Computed values

At the ωB97M-V//ωB97X-D3(BJ) level, gaseous BHMeCl (name: chloro(methyl)borane) (remark: not checked against measurements; the ion is at best metastable) shows an EA_ad of -0.31 eV and a VDE of the anion of 0.40 eV.
At the LDA level, wz-AlN:Mg,Zr with 8.33% Mg and 8.33% Zr as percentages of all cation sites ((0001) film, in-plane biaxial strain 0%, a single quasi-random Al40Mg4Zr4N48 configuration) (remark: not checked against measurements) shows a c-axis longitudinal acoustic velocity with piezoelectric stiffening of 9.63 km s⁻¹.
According to HSE06 + Boltzmann transport with a constant mean free path, CsCl-type ZrRu (structure optimized with r2SCAN) (remark: the same calculation in r2SCAN missed its lab check) has an ordinary Hall effect (OHE) coefficient at 295 K (weak field, negative for electrons) of 3.01 ×10⁻¹⁰ m³/C.
According to LDA on r2SCAN+rVV10 geometries, a shorted capacitor of polar (Pca21) Hf0.5Zr0.5O2 (001) between W(110) electrodes (8 cation planes thick, ordered alloy, at -2% biaxial strain, bcc W strained to fit the film, abrupt single-domain model, polarization counted from cubic fluorite) (remark: the same calculation in HSE06 missed its lab check) has an electron barrier Φe at the interface with negative bound polarization charge of 1.36 eV, an n-type SBH (polarization into the interface) of 1.56 eV, a hole SBH at the interface on the tail side of the polarization vector of 2.61 eV and a hole barrier height for polarization directed toward the interface of 2.42 eV.
At the r2SCAN molecular dynamics level, one impact of a neutral 25 eV Ar atom on initially clean buckled-dimer Si(100)-p(2×2) with 10.2 Cl atoms added per nm² (incident along the normal, on a line that passes 1.55 Å from Cl 0.7 Å below the top and 1.81 Å from Cl 1.9 Å below the top, slab at 0 K, at the moment of the greatest force on the projectile) (remark: one trajectory, not a mean) shows a force acting on the projectile of 15.6 eV/Å, a distance from the impinging particle to its closest chlorine neighbor of 1.92 Å, a depth of the incident particle beneath the highest host atom (negative when above) of 1.09 Å and an E_kin,proj of 11.11 eV.
According to a collision-limit estimate on PBE0-D3(BJ), the gas-phase reaction Hf(OMe)4 → Hf(OMe)3 + OMe (remark: not checked against measurements) has a maximum possible log10 k∞ at 200 °C, k∞ in s⁻¹ of -29.9, a maximum possible log10 k∞ at 300 °C, k∞ in s⁻¹ of -20.9 and a maximum possible log10 k∞ at 400 °C, k∞ in s⁻¹ of -14.6.
At the r2SCAN-D4//ωB97X-D3(BJ) level, the Cl⁻ + Hf(CF3)Cl2⁺ (rearranged) ion-pair channel of gas-phase Hf(CF3)Cl3 under electron impact (remark: not checked against measurements) shows a minimum energy thermochemically required for the reaction at 0 K of 7.54 eV.
According to r2SCAN on r2SCAN+rVV10 geometries, a C atom (bonded to H and 2 C, and to Al of the surface; one of 2 alike) of intact adsorbed RuCp2 on pristine AlN (10-10) facet (coverage = 1.08/nm2) (remark: partly dissociated, with a bond stretched by over 18%) has a ground-state QTAIM charge of C of -0.32 e, a final-state partial charge on C from Bader analysis, including the charge of the core hole of -1.37 e and a gain in QTAIM electron population of the adsorbate due to the core hole (exaggerates the charge transfer) of 0.20.